Q: What does B3LYP-D4/C-PCM give for TS1 (Ga(NH2)2(NH3)-NHGa(NH2)2(NH3) + H3PO4, Ga–N cleavage, GaN cluster model, aq.) (3 further explicit waters, etchant at 1 mol/L, a path on which the metal first binds the new group; at this point: Ga-O forms)?
A: The Ga–N_LG distance (LG: leaving group) is 1.988 Å, the imaginary frequency magnitude is 74 1/cm, the forming Ga–O bond distance is 2.854 Å and the angle θ between the incipient bond and the bond to the leaving group (LG) is 78 deg.